Calculated properties

According to PBEsol, Pd2InAl [P4/mmm] (remark: doubtful) has an avg. Fermi velocity vF of 8.651 10⁵ m/s.
According to LDA, Au2CuSn [Pm] (remark: doubtful) has an avg. Fermi velocity vF of 8.528 10⁵ m/s.
At the HSE06 level, BaCaIrGa [R3m] (remark: doubtful) shows an avg. Fermi velocity vF of 2.298 10⁵ m/s.
According to HSE06, NiAs-type titanium(II) selenide (under biaxial strain of +2% in the (11-20) plane, other dimensions fixed) (remark: doubtful) has an avg. Fermi velocity vF of 3.198 10⁵ m/s.
At the optB88-vdW level, PtCoO2 [R-3m] (+3% biaxial strain in the (10-10) plane) shows an avg. Fermi velocity vF of 4.069 10⁵ m/s, a strain-induced change in total energy of 28.41 meV/atom and a half-trace of the in-plane stress tensor (compression negative) of 13.46 GPa.
According to r²SCAN+rVV10, TiTaIn2 [P4/mmm] (remark: doubtful) has an avg. Fermi velocity vF of 3.965 10⁵ m/s.
According to PBEsol, Pd3Rh [Pm-3m] (remark: doubtful) has an avg. Fermi velocity vF of 2.612 10⁵ m/s.
At the optB88-vdW level, PdSnBi2 [Cmmm] (at the lattice parameters of PdSnSb2) (remark: doubtful) shows an avg. Fermi velocity vF of 8.445 10⁵ m/s.
According to r²SCAN+SOC, HfZn3 [P4/mmm] (remark: doubtful) has an avg. Fermi velocity vF of 7.032 10⁵ m/s.
According to PBEsol, indium metal (In) [Cmcm] (remark: doubtful) has an avg. Fermi velocity vF of 13.44 10⁵ m/s.
According to PBEsol, CaSn2Sb [P4/mmm] (under biaxial strain of -4.5% in the (001) plane, other dimensions fixed) (remark: doubtful) has an avg. Fermi velocity vF of 7.972 10⁵ m/s and a strain-induced change in total energy of 48.00 meV/atom.
According to PBEsol, BaLa [P-6m2] (remark: doubtful) has an avg. Fermi velocity vF of 2.354 10⁵ m/s.
At the WC level, Sn2CuIn [P4/mmm] (remark: doubtful) shows an avg. Fermi velocity vF of 10.56 10⁵ m/s.
According to AM05, NiAs-type scandium monotelluride [P6_3/mmc] (ε = +2% along [1-100], all other strain components zero) (remark: doubtful) has an avg. Fermi velocity vF of 2.841 10⁵ m/s.
According to AM05, CaZnGe2 [R-3m] (remark: doubtful) has an avg. Fermi velocity vF of 5.919 10⁵ m/s.
According to r²SCAN+SOC, AuPd2Zn [P4/mmm] (remark: doubtful) has an avg. Fermi velocity vF of 5.796 10⁵ m/s.
According to OFR2, Ni2AuAl [P4/mmm] has an avg. Fermi velocity vF of 2.442 10⁵ m/s.
According to WC, YAu2Al [Fm-3m] (remark: doubtful) has an avg. Fermi velocity vF of 7.878 10⁵ m/s.
According to rVV10, CaCuB [P-6m2] (remark: doubtful) has an avg. Fermi velocity vF of 4.759 10⁵ m/s.
At the PBEsol level, Ca2Cu [I4/mmm] shows an avg. Fermi velocity vF of 4.246 10⁵ m/s, a Voigt–Reuss–Hill shear modulus of 15.35 GPa, a Hill Young's modulus EH of 39.04 GPa, an elastic modulus C11 of 57.30 GPa, an elastic modulus C12 of 15.83 GPa and an elastic modulus C13 of 16.45 GPa.
At the AM05 level, CaLa3 [P-6m2] (at the lattice parameters of CaY3) (remark: doubtful) shows an avg. Fermi velocity vF of 2.006 10⁵ m/s.
At the SCAN level, MgPt [P4/mmm] (remark: doubtful) shows an avg. Fermi velocity vF of 11.18 10⁵ m/s.
According to vdW-DF3-opt2, ZnYGaSn [Pmmm] (remark: doubtful) has an avg. Fermi velocity vF of 6.464 10⁵ m/s.
According to PBEsol, Sn2GeSi [Cm] (remark: doubtful) has an avg. Fermi velocity vF of 8.420 10⁵ m/s.